Calculated properties

Task: estimate the PBEsol result for the (11-20) IrCo2Ag surface in R-3m (6.6 Å thick film).
Answer: mean nearest-neighbour (NN) spacing 2.438 Å, extent of the slab's atomic coordinates along the surface normal 5.788 Å and separation of the closest pair of atoms 2.263 Å

Q: What does PBEsol give for a slab model of the (10-11) surface of AuAg4 (~10 Å thick ({733} of the parent cubic lattice), outermost Ag replaced by Li)?
A: The mean nearest-neighbour (NN) spacing is 2.768 Å, the vertical height h between the lowest and highest atoms is 8.925 Å and the nearest-neighbor distance between a substituted site and the rest of the film is 2.642 Å.

Q: What does PBEsol give for the (110) surface of Ag4SbSe4 in C2/m (7.4 Å film)?
A: The mean nearest-neighbour (NN) spacing is 2.546 Å, the extent of the slab's atomic coordinates along the surface normal is 6.816 Å and the separation of the closest pair of atoms is 2.472 Å.

Q: What does r2SCAN give for the (100) surface of Cr4Ru in I4/m (9.6 Å film)?
A: The mean nearest-neighbour (NN) spacing is 2.380 Å, the extent of the slab's atomic coordinates along the surface normal is 8.521 Å and the separation of the closest pair of atoms is 2.277 Å.

Task: estimate the PBEsol result for a slab model of the (110) surface of Hf5In3 (~11 Å thick ({100} of the parent cubic lattice), outermost In replaced by Mg).
Answer: mean nearest-neighbour (NN) spacing 2.999 Å, vertical height h between the lowest and highest atoms 8.964 Å and nearest-neighbor distance between a substituted site and the rest of the film 3.054 Å

Task: estimate the HSE06 result for the (100) Ga2AlSb3 surface in Cmc21 (6.5 Å thick film).
Answer: mean nearest-neighbour (NN) spacing 2.641 Å, extent of the slab's atomic coordinates along the surface normal 4.803 Å and separation of the closest pair of atoms 2.619 Å

Q: What does r2SCAN give for the (10-10) Al2GaB3N6 surface in P31m (12.8 Å thick film)?
A: The mean nearest-neighbour (NN) spacing is 1.605 Å, the extent of the slab's atomic coordinates along the surface normal is 11.80 Å and the separation of the closest pair of atoms is 1.439 Å.

Task: estimate the r2SCAN result for the (001) Ti5Ru6Sb surface in Immm (19.6 Å thick film).
Answer: mean nearest-neighbour (NN) spacing 2.613 Å, extent of the slab's atomic coordinates along the surface normal 17.69 Å and separation of the closest pair of atoms 2.481 Å

Q: What does r2SCAN give for the (110) La3Ag2Zn surface in P4/mmm (7.9 Å thick film)?
A: The mean nearest-neighbour (NN) spacing is 3.184 Å, the extent of the slab's atomic coordinates along the surface normal is 5.475 Å and the separation of the closest pair of atoms is 3.131 Å.

Q: What does r2SCAN give for the (100) LaAgSb2 surface in P4/nmm (4.4 Å thick film)?
A: The mean nearest-neighbour (NN) spacing is 2.939 Å, the extent of the slab's atomic coordinates along the surface normal is 3.853 Å and the separation of the closest pair of atoms is 2.814 Å.

Q: What does PBEsol give for a slab model of the (110) surface of LiNi2Si (thickness ~10 Å, Cd replacing the outermost Li atoms)?
A: The mean nearest-neighbour (NN) spacing is 2.359 Å, the vertical height h between the lowest and highest atoms is 9.534 Å and the nearest-neighbor distance between a substituted site and the rest of the film is 2.604 Å.

Task: estimate the r2SCAN result for the (010) CaYIr2Ga surface in Imm2 (8.6 Å thick film).
Answer: mean nearest-neighbour (NN) spacing 2.620 Å, extent of the slab's atomic coordinates along the surface normal 7.954 Å and separation of the closest pair of atoms 2.412 Å

Q: What does PBEsol give for the (11-20) CoCu2Al surface in R3m (7.8 Å thick film)?
A: The mean nearest-neighbour (NN) spacing is 2.396 Å, the extent of the slab's atomic coordinates along the surface normal is 6.952 Å and the separation of the closest pair of atoms is 2.320 Å.

Q: What does r2SCAN give for the (110) TaO surface in Pm-3m (9.9 Å thick film)?
A: The mean nearest-neighbour (NN) spacing is 2.016 Å, the extent of the slab's atomic coordinates along the surface normal is 8.550 Å and the separation of the closest pair of atoms is 1.937 Å.

Task: estimate the HSE06 result for the (001) surface of ZnO in Pnma (7.8 Å film).
Answer: mean nearest-neighbour (NN) spacing 1.899 Å, extent of the slab's atomic coordinates along the surface normal 4.807 Å and separation of the closest pair of atoms 1.899 Å

Task: estimate the PBEsol result for the (010) Au8CuGe2 surface in C2/m (10.6 Å thick film).
Answer: mean nearest-neighbour (NN) spacing 2.658 Å, extent of the slab's atomic coordinates along the surface normal 9.559 Å and separation of the closest pair of atoms 2.571 Å

Task: estimate the r2SCAN result for the (100) ScAuAg surface in P4/nmm (7.0 Å thick film).
Answer: mean nearest-neighbour (NN) spacing 2.750 Å, extent of the slab's atomic coordinates along the surface normal 5.282 Å and separation of the closest pair of atoms 2.707 Å

Q: What does PBEsol give for the (101) EuFe2Si2 surface in I4/mmm (3.6 Å thick film)?
A: The mean nearest-neighbour (NN) spacing is 2.372 Å, the extent of the slab's atomic coordinates along the surface normal is 3.007 Å and the separation of the closest pair of atoms is 2.246 Å.

Q: What does r2SCAN give for the (10-10) BaPd2Au surface in R-3m (4.0 Å thick film)?
A: The mean nearest-neighbour (NN) spacing is 2.760 Å, the extent of the slab's atomic coordinates along the surface normal is 3.231 Å and the separation of the closest pair of atoms is 2.677 Å.

Task: estimate the PBEsol result for a slab model of the (11-20) surface of ordered Mg0.25Zn0.75Te (thickness ~11 Å, Se replacing the outermost Te atoms).
Answer: mean nearest-neighbour (NN) spacing 2.575 Å, vertical height h between the lowest and highest atoms 8.921 Å and nearest-neighbor distance between a substituted site and the rest of the film 2.376 Å

Task: estimate the r2SCAN result for the (001) BaMgAg surface in Pnma (17.9 Å thick film).
Answer: mean nearest-neighbour (NN) spacing 3.015 Å, extent of the slab's atomic coordinates along the surface normal 17.66 Å and separation of the closest pair of atoms 2.766 Å

Q: What does r2SCAN give for the (110) Rh5Pt3 surface in P4/mmm (5.7 Å thick film)?
A: The mean nearest-neighbour (NN) spacing is 2.647 Å, the extent of the slab's atomic coordinates along the surface normal is 3.757 Å and the separation of the closest pair of atoms is 2.610 Å.

Q: What does r2SCAN give for the (010) ordered Ga0.5Al0.5BP2 surface in Cm (5.2 Å thick film)?
A: The mean nearest-neighbour (NN) spacing is 2.050 Å, the extent of the slab's atomic coordinates along the surface normal is 4.073 Å and the separation of the closest pair of atoms is 1.918 Å.

Task: estimate the r2SCAN result for the (100) Ta2VSi2 surface in P4/mbm (9.7 Å thick film).
Answer: mean nearest-neighbour (NN) spacing 2.488 Å, extent of the slab's atomic coordinates along the surface normal 8.423 Å and separation of the closest pair of atoms 2.400 Å

Task: estimate the r2SCAN result for the (100) CoAu2Zn5 surface in I4/mmm (7.9 Å thick film).
Answer: mean nearest-neighbour (NN) spacing 2.505 Å, extent of the slab's atomic coordinates along the surface normal 6.176 Å and separation of the closest pair of atoms 2.418 Å

Task: estimate the r2SCAN result for the (110) Mg3Sc4Cu surface in P4/mmm (9.2 Å thick film).
Answer: mean nearest-neighbour (NN) spacing 2.909 Å, extent of the slab's atomic coordinates along the surface normal 7.068 Å and separation of the closest pair of atoms 2.614 Å

Q: What does HSE06 give for the (11-20) ordered Ga0.5Al0.5P surface in R-3m (9.6 Å thick film)?
A: The mean nearest-neighbour (NN) spacing is 2.277 Å, the extent of the slab's atomic coordinates along the surface normal is 8.088 Å and the separation of the closest pair of atoms is 2.180 Å.

Q: What does r2SCAN give for the (100) Mg2Au2Ag surface in P4/mbm (11.2 Å thick film)?
A: The mean nearest-neighbour (NN) spacing is 2.737 Å, the extent of the slab's atomic coordinates along the surface normal is 9.596 Å and the separation of the closest pair of atoms is 2.677 Å.

Q: What does r2SCAN give for the (100) PbSn2Te3 surface in Immm (6.7 Å thick film)?
A: The mean nearest-neighbour (NN) spacing is 3.119 Å, the extent of the slab's atomic coordinates along the surface normal is 4.428 Å and the separation of the closest pair of atoms is 3.087 Å.

Task: estimate the r2SCAN result for the (10-10) surface of ScAgGe in P-62m (13.8 Å film).
Answer: mean nearest-neighbour (NN) spacing 2.689 Å, extent of the slab's atomic coordinates along the surface normal 12.20 Å and separation of the closest pair of atoms 2.597 Å

Task: estimate the r2SCAN+rVV10 result for a two-dimensional crystal of PbO in P63mc (2L).
Answer: mean nearest-neighbour (NN) spacing 2.239 Å, vertical height h between the lowest and highest atoms 8.992 Å and average interlayer spacing 6.136 Å

Task: estimate the r2SCAN result for the (110) ordered PbS0.2Se0.8 surface in I4/m (13.6 Å thick film).
Answer: mean nearest-neighbour (NN) spacing 2.864 Å, extent of the slab's atomic coordinates along the surface normal 12.15 Å and separation of the closest pair of atoms 2.768 Å